First-principles data

| Compound | Space group | Case | Functional | Remark | Result |
|---|---|---|---|---|---|
| TiCu2Al | Fm-3m | (110) surface, 8.4 Å film | WC | - | density of states within about 0.2 eV of the Fermi level 0.638 states/eV per atom |
| La2FeAlO6 | I4/m | - | r²SCAN+rVV10 | not the ground state | largest spin moment on one atom 4.034 μB |
| Ba2PtAs2 | C2/m | - | vdW-DF3-opt1 | - | calculated band gap 0.0 eV |
| MgRh2In(110) | Fm-3m | 4.4 Å film | DFT (PBEsol) | - | work function 4.3 eV |
| IrCu(001) | P4/nmm | 14.0 Å film | r²SCAN+SOC | doubtful: it includes the strain energy of another functional's geometry | surface energy 3.5 J/m² |
| TaNb6Ru7 | C2/m | - | DFT (PBEsol) | - | density of states within about 0.4 eV of the Fermi level 0.573 states/eV per atom; shear modulus (Hill average) 98.51 GPa; Young's modulus (Hill average) 261.8 GPa; Poisson's ratio (Hill average) 0.329; longitudinal speed of sound in a polycrystal 5.914 km/s; transverse speed of sound in a polycrystal 2.986 km/s |
| LaCu3Ge2 | P6_3/mmc | - | r2SCAN meta-GGA | - | lattice constant a 4.108 Å; lattice constant c 14.17 Å; density 7.616 g/cm³; mean distance to the nearest neighbour 2.564 Å; shortest distance between two atoms 2.417 Å |
| NaGeP(10-10) | P6_3mc | 12.5 Å film | HISS | - | ionization potential 4.1 eV |
| Si2C(010) | P2/m | 7.7 Å film | DFT (PBEsol) | - | work function 4.6 eV |
| Zr5SeO7 | R3m | - | BLYP | doubtful: it includes the strain energy of another functional's geometry | energy of mixing from Zr5O8 and Zr5Se8 in the R-3m structure 74.28 meV/atom |
| V4N2PAs(11-20) | P-6m2 | 7.5 Å film | r²SCAN+SOC | - | density of states within about 0.2 eV of the Fermi level 0.648 states/eV per atom |
| In4Sn5 | I4/mmm | - | r²SCAN+rVV10 | doubtful | density of states within about 0.4 eV of the Fermi level 0.446 states/eV per atom |
| Mg3Hf2TiN6 | C2/m | (100) surface, 19.8 Å film | r2SCAN meta-GGA | - | surface energy 1.2 J/m² |
| SrRuSi2 | - | film, in (010) orientation,, about 8 Å thick (on the ordered crystal's own axes) | DFT (PBEsol) | - | work function 3.6 eV |
| Pt9CuSn2 | P4/mmm | - | r²SCAN+SOC | - | density of states within about 0.4 eV of the Fermi level 0.699 states/eV per atom |
| La2Ir4ZnGe3 | P-4m2 | neutral N interstitial, 30-atom cell | r2SCAN meta-GGA | - | density of states within about 0.4 eV of the Fermi level 0.467 states/eV per atom |